r²SCAN run on amorphous InGaZnO4 (cooled at 3 K/ps), In atom (bonded to 5 O; 3.76 Å from the defect) at an O vacancy (charge +2; the missing O was bonded to 2 Ga and 2 Zn; nearest metals Ga at 2.1 Å, Zn at 2.2 Å, Zn at 2.3 Å, Ga at 2.3 Å and In at 3.4 Å) (remark: such values missed their lab check, which had only other elements; a learned potential made the glass) finished: quadrupole coupling C_Q of ¹¹⁵In = -277 MHz, field-gradient asymmetry η = 0.57